DFT results

According to DFT (r2SCAN), Hf6Ni16Si7 in Fm-3m, no. 225 has a number of electrons in occupied 5d states per Hf atom of 3.2, a Hf 5d-band center vs. E_F (occupied states) of -2.82 eV, a number of electrons in occupied 3d states per Ni atom of 8.9, a Ni 3d-band center vs. E_F (occupied states) of -2.41 eV, a number of electrons in occupied 3p states per Si atom of 3.2 and a Si 3p-band center vs. E_F (occupied states) of -4.49 eV.